First-principles data

## amorphous In-Ga-Zn-O (In:Ga:Zn = 3:1:2), nearest metal to an H on metal at interstitial H (charge -1)
HSE06 on r2SCAN geometries results
remark: such values missed their lab check; a learned potential made the glass; some sites aren't minima in HSE06; some sites include a lasting rearrangement of the glass; most sites probably have a lower form
arithmetic mean of the unsigned ⁷¹Ga quadrupole couplings C_Q (eQV_zz/h) at 5 such gallium sites: 18.2 MHz
absolute ⁷¹Ga C_Q (lowest of 5 sites where that metal is Ga): 8.0 MHz
largest magnitude of the ⁷¹Ga quadrupole coupling constant C_Q over 5 sites where the metal is Ga: 28.7 MHz
SD (1σ) of absolute ⁷¹Ga C_Q values (5 Ga sites): 8.0 MHz